{"formula": "Ba5Nb2O9(O2)", "sg": "Cmcm", "xc": "derived from HSE06, and from the study of self-trapping (r2SCAN, with the carrier's self-interaction removed)", "calculated band-gap energy reduced by the depth of the small hole polaron level [eV]": 1.96}
{"formula": "BaTa2O6", "sg": "Pbam", "case": "(110) surface", "xc": "r2SCAN", "surface energy per unit area [J/m²]": 1.03}
{"formula": "CrTeO6", "sg": "P21", "case": "spin polarization neglected", "xc": "r2SCAN+rVV10", "density ρ [g/cm^3]": 4.43, "atomization energy per atom [eV per atom]": 4.21}
{"formula": "Sc3Te4", "sg": "R-3m", "xc": "r2SCAN+rVV10", "formation enthalpy [eV per atom]": -1.35}